Simulation summary

r2SCAN+U gives CoFeV₄O₁₂ in P1 a gap slope with pressure of -32.2 meV/GPa, a calculated gap slope with log volume of 2.00 eV, a calculated least direct gap slope with log volume of 1.59 eV, a log moment slope with log volume of -0.02 and a hydrostatic bulk modulus of 62.1 GPa.